Compound, Symmetry, Case, Functional, Remark, Result
tetragonal calcium dioxide, I4_1/amd, -, PBEsol, -, average volume per atom 16.4 A^3/atom
lakargiite (calcium zirconium trioxide), -, -1.6% uniaxial strain along [010], PBEsol, -, theoretical minimum vertical band gap 3.957 eV
cubic Sc2RuPt, Fm-3m, -, HSE06, -, average volume per atom 16.8 A^3/atom
ZrIn6, Fm-3m, -, MS2, doubtful: it includes the strain energy of another functional's geometry, heat of formation -0.14 eV/atom
trigonal GaSiO3, P-31m, +1.5% shear strain between [1-100] and [0001], BLYP, -, hole conductivity effective mass (directional harmonic mean) 0.534 mₑ; E_strained − E_unstrained 0.332 meV/atom; tangential stress 0.556 GPa
tetragonal TiTaCo4Ag2, P-4m2, -, PBEsol, -, D(E) averaged from about 0.2 eV below to about 0.2 eV above EF 0.615 states/eV per atom; spin polarization P close to the Fermi level -60.93 %; highest spin moment of any atom 0.325 μB
Ru2CoAl4, R-3m, -, r2SCAN, -, heat of formation -0.49 eV/atom
rhombohedral PbSi8C, R3m, -, vdW-DF3-opt2, doubtful, D(E) averaged from about 0.2 eV below to about 0.2 eV above EF 0.154 states/eV per atom
monoclinic Y2FeCoGe4, C2, +0.75% biaxial strain in the (001) plane, HISS, -, D(E) averaged from about 0.4 eV below to about 0.4 eV above EF 0.386 states/eV per atom
cubic Ba3GeO, Pm-3m, -, MACE-MPA-0 (machine-learned potential), -, heat of formation -1.30 eV/atom
orthorhombic Ba2Al2O5, Immm, -, PBEsol, -, average volume per atom 22.1 A^3/atom
rhombohedral AgCuCl6, R-3, at 1.5 GPa, r2SCAN, -, D(E) averaged from about 0.2 eV below to about 0.2 eV above EF 0.781 states/eV per atom
tetragonal terbium oxide telluride, I4/mmm, -, PBEsol, -, highest spin moment of any atom 5.776 μB
tetragonal LaTeSe2O, P4/nmm, -, MACE-MPA-0 (machine-learned potential), -, average volume per atom 24.1 A^3/atom
tetragonal Cs2PdHgBr6, I4/mmm, -1% uniaxial strain along [100], PET-OMat-S (machine-learned potential), -, average volume per atom 36.7 A^3/atom
rhombohedral CaAl2Bi2, R-3m, -, PET-OMAD-S (machine-learned potential), -, heat of formation -0.23 eV/atom
chromium phosphorus tetrasulfide, -, two-dimensional (2D) nanosheet, LDA, -, EA 5.05 eV
CCl2F2, Fdd2, at 3 GPa, HSE06+BSE, -, electron–hole binding energy of the lowest direct excitonic state 2.964 eV; n(589 nm) with excitonic effects 1.691
monoclinic Mo3S4Se2, Cm, -, GFN1-xTB (tight binding), doubtful: it relaxed to a cell whose proportions differ from the given one's by over 8%, electron effective mass m* 0.89 mₑ
monoclinic VFe5S8, Pm, -1.6% biaxial strain in the (001) plane, CHGNet 0.3.0 (machine-learned potential), -, average volume per atom 15.9 A^3/atom
SrBiO3, C2/m, -, HSE06, -, theoretical minimum vertical band gap 1.861 eV; median optical excitation energy 5.345 eV
monoclinic TeAsBr, P2_1/m, -, PET-OMat-S+D3(BJ) (machine-learned potential), -, bulk elastic modulus 21 GPa
monoclinic SnMoS2Se2, Pm, at 4 GPa, r²SCAN+rVV10, "doubtful: the average over energy may be far from the value at the Fermi level itself, and can even change the other way", D(E) averaged from about 0.2 eV below to about 0.2 eV above EF 0.334 states/eV per atom
hexagonal AsSeF, P6_3mc, -, BLYP, doubtful: it relaxed to a cell whose proportions differ from the given one's by over 8%, hole conductivity effective mass (directional harmonic mean) 2.236 mₑ